Simulation summary

compound  case  method  remark  ¹¹⁵In quadrupole coupling C_Q (eQV_zz/h) [MHz]  quadrupole asymmetry parameter η
amorphous InGaZnO₄ (a-InGaZnO₄)  In atom (bonded to 5 O; 3.43 Å from the defect) at interstitial H (charge +1; as a hydroxyl; nearest metals Zn at 2.3 Å, Ga at 2.5 Å, Zn at 2.6 Å, Ga at 2.7 Å and Zn at 3.4 Å)  r²SCAN  such values missed their lab check, which had only other elements; a learned potential made the glass  311  0.15